| compound | system | method | remark | Sn 3d binding energy minus that of tin substituting for indium in charge state +1 [eV] | initial-state contribution to the Sn 3d core-level shift relative to substitutional Sn on the In site in charge state +1 [eV] | core-hole screening contribution to the Sn 3d binding-energy shift with respect to substitutional Sn_In with charge +1 [eV] |
|---|---|---|---|---|---|---|
| zinc-blende InP | pair made of an O substitutional on P and a Sn substitutional on In, charge 0, atom: Sn with 3 P at 2.61 Å and 1 O at 3.09 Å, part of the defect | r²SCAN ΔSCF | such values missed their lab check, which had only other elements; one k-point can split like atoms by about 0.3 eV | -1.24 | -1.23 | -0.01 |